DFT results

SnBiSbTe4, neutral Te vacancy (next to 3 Bi and 3 Sn) in a sheet, 28-atom cell / GGA-PBEsol (remark: doubtful) / electron affinity: 4.35 eV
GeSi₂N₄(010) (No. 11), t_film = 7.4 Å / HSE06@PBE / electron affinity: 4.37 eV
Ga₂SeS, S_{Se}⁰ center in a sheet, 32-atom host supercell / GGA-PBEsol / electron affinity: 3.86 eV
MoSSe (Cm), sheet, 2 layers / HSE06@PBE (remark: doubtful) / electron affinity: 3.34 eV
YF₃(101̄0) (No. 164), t_film = 10.2 Å / GGA-PBE / electron affinity: 1.68 eV
CsI, slab model of the (001) surface, ca. 8 Å thick / GGA-PBE / electron affinity: 1.47 eV
SiO₂(010) (No. 9), t_film = 13.2 Å / RPBE / electron affinity: 4.33 eV [expt.: SiO2 (amorphous): electron affinity 0.9 eV (298 K)]
orthorhombic PbF₂(010), t_film = 3.9 Å / GGA-PBEsol / electron affinity: 2.36 eV
baddeleyite-type TaNO(001), t_film = 5.2 Å / GGA-PBE / electron affinity: 4.59 eV
MoTeSe, nanosheet / GGA-PBEsol / electron affinity: 3.84 eV
Ga₃PAsSb(112̄0) (No. 156), t_film = 4.1 Å / DFT-LDA / electron affinity: 3.83 eV
BiAuO₃(010) (No. 40), t_film = 19.8 Å / DFT-LDA / electron affinity: 5.10 eV
HfTiO₄(100) (No. 31), t_film = 3.9 Å / HSEsol / electron affinity: 2.86 eV
Hf₂ZrS₆ (No. 12), nanosheet, 1-layer-thick film / PBE+D3(BJ) / electron affinity: 5.21 eV
CuPt-ordered Ga₂PAs(112̄0) (No. 160), t_film = 4.0 Å / GGA-PBE / electron affinity: 3.65 eV
ScCu₂InO₄(112̄0) (No. 164), t_film = 8.1 Å / WC / electron affinity: 3.61 eV